First-principles data

Q: What does r²SCAN+rVV10 give for cesium trichlorostannate (CsSnCl₃) [Cmcm]?
A: The density is 3.74 g/cm3, the energy relative to competing phases is 43 meV per atom and the cohesive energy per atom is 3.32 eV atom⁻¹.
Measurements on CsSnCl3 (monoclinic, P21/c) find a density of 3.45 g/cm³ (single crystal, directly measured density).

Task: estimate the GGA-PBEsol result for cristobalite-type boron arsenate [I4̄].
Answer: magnetic moment 0.00 μ_B/atom

Task: estimate the Boltzmann equation in PET-MAD, on a structure that the potential relaxed and DFT didn't result for Bi₆TeO₁₂ [R3̄] (temperature: 300).
Answer: orientationally averaged κph at T = 300 K from the BTE with MLIP force constants 2.26 W m⁻¹ K⁻¹, MLIP-BTE lattice thermal conductivity κL in the best-conducting direction at 300 K 3.34 W m⁻¹ K⁻¹, lowest directional lattice thermal conductivity at 300 K from the Boltzmann transport equation with a machine-learning interatomic potential 1.73 W m⁻¹ K⁻¹, ratio of κL along the most conductive direction to that along the least conductive at 300 K (Boltzmann transport, ML interatomic potential) 1.93, orientation-averaged phonon thermal conductivity at 300 K excluding phonon-isotope scattering (BTE with MLIP force constants) 2.27 W m⁻¹ K⁻¹ and mean relative phonon linewidth at 300 K (BTE, machine-learning potential) 3.4 %

Q: What does r²SCAN+rVV10 give for V3RhH [Pm-3m]?
A: The magnetic moment is 0.20 μ_B/atom.